DFT results

With DFT-r2SCAN, we obtain for La2Pt3SnGe4 (P-4m2) a resistivity times mean free path along worst axis of 57.8 ×10⁻¹⁶ Ω m².
Calculations on C₁₄H₁₀O₆S (P2₁/m) with r²SCAN+rVV10 yield a mean Bader basin volume (C) of 9.6 Å³, a mean Bader basin volume (H) of 4.8 Å³, a mean Bader basin volume (O) of 17.1 Å³ and a mean Bader basin volume (S) of 6.8 Å³.